Computed values

Formula & Space group & Functional & Remark & Total magnetic moment per atom [Bohr magnetons per atom] \\
\hline
K$_2$RbOCl & P4/mbm, No. 127 & r²SCAN+rVV10 & - & 0.00 \\
CCPS (CuCrP$_2$S$_6$) & C2, No. 5 & r²SCAN+rVV10 & the magnetic order is undecided & 0.00 \\
HoAg8Al7O16 & P-3m1 & r²SCANh & 4f moments left out & 0.00 \\
IrBa$_8$O$_2$ & C2/m, No. 12 & r²SCAN+rVV10 & the magnetic order is undecided & 0.06 \\
SmCoAsO & P4/nmm & r2SCAN & 4f moments left out; the magnetic order is undecided & 0.14 \\
Ti$_2$HfN$_4$ & Cmcm, No. 63 & r²SCANh & - & 0.00 \\
cubic perovskite barium metasilicate & - & r²SCAN+rVV10 & - & 0.00 \\
SnRhTh & P$\bar{6}$2m, No. 189 & LDA & - & 0.00 \\
Al$_2$Mg$_2$S$_5$ & P$\bar{3}$m1, No. 164 & r2SCAN & - & 0.00 \\
TaGaSrO$_5$ & C2/c, No. 15 & HSE06 & - & 0.00 \\
CuPd$_6$Co & Fm$\bar{3}$m, No. 225 & r2SCAN & - & 0.49 \\
Sc2Ni2In & P4/mbm & PBEsol & - & 0.00 \\
LiMg3(PO4)(P2O7) & Pnma & r2SCAN & - & 0.00 \\
ZnMgSeS & Pna2$_1$, No. 33 & r²SCAN+rVV10 & - & 0.00 \\
cubic perovskite NbCaO$_3$ & - & r²SCAN+rVV10 & - & 0.00 \\
Ga$_{11}$InSi$_{36}$C$_{36}$N$_{12}$ & Cm, No. 8 & r2SCAN & - & 0.00 \\
Sn$_2$Ti$_5$N$_3$ & R$\bar{3}$m, No. 166 & r2SCAN & - & 0.00 \\
InNaK$_2$As$_2$ & Ibam, No. 72 & HSEsol & - & 0.00 \\
Co$_2$NbB$_4$ & Immm, No. 71 & r2SCAN & - & 0.00 \\
ordered Ta$_{0.5}$Nb$_{0.5}$S$_2$ & Pm, No. 6 & vdW-DF3-opt2 & - & 0.00 \\
InMn$_7$N$_2$ & P4/mmm, No. 123 & r2SCAN & - & 0.26 \\
Ga$_5$Bi$_3$O$_{12}$ & Ia$\bar{3}$d, No. 230 & HSE06 & - & 0.00 \\
Be$_{15}$CaSe$_8$S$_8$ & Fmm2, No. 42 & r²SCANh & - & 0.00 \\
Nb$_6$SrNaKCl$_{18}$ & R3, No. 146 & HSE06 & - & 0.00 \\